We ran rVV10 on InSb2Se (space group P-1) (remark: doubtful: it includes the strain energy of another functional's geometry) and found that its heat of formation is -0.13 eV atom⁻¹.